First-principles data

ScRbTe2 (R-3m)
functional: GGA-PBEsol
remark: doubtful
static permittivity: 16.3

NaKAsH (P3m1), in the unit cell of KNaPH
functional: r²SCAN
static permittivity: 10.7

FrKBr2 (R-3m), on the lattice of FrKCl2
functional: r2SCAN+D3(BJ)
static permittivity: 4.4

SrBaH3I (C2/m), in the unit cell of BaSrH3Br
functional: r²SCAN
static permittivity: 10.1

Y2CN2O2 (P63/mmc)
functional: GGA-PBEsol
static permittivity: 11.4

IrRbKCsH6 (F-43m)
functional: GGA-PBEsol
static permittivity: 9.4

TaAsO5 (P4/nmm)
functional: GGA-PBEsol
static permittivity: 18.5

Ta2ScLaO8 (C2), under biaxial strain of -2% in the (100) plane
functional: GGA-PBEsol
static permittivity: 28.9

RaSrBr4 (R-3m), +3% biaxial strain in the (0001) plane
functional: GGA-PBEsol
static permittivity: 10.0

YSc2InN4 (P-42m)
functional: GGA-PBEsol
static permittivity: 12.5

SnIrTa (F-43m)
functional: GGA-PBEsol
static permittivity: 26.6

Zr3TiO8 (P-43m), -1.6% biaxial strain in the (001) plane
functional: r²SCAN
static permittivity: 28.9

NaBa2AgBr6 (R3)
functional: GGA-PBEsol
static permittivity: 7.6

AgLuSSe (R-3m), (11-20) in-plane biaxial strain of +3%, no out-of-plane cell relaxation
functional: GGA-PBEsol
remark: doubtful
static permittivity: 34.3

Zn4SeTe3 (Pmm2)
functional: r2SCAN+D4
static permittivity: 10.3

Zn3Mg2Te5 (I-4m2), +1.5% [110] uniaxial strain, lateral dimensions fixed
functional: r²SCAN
static permittivity: 9.4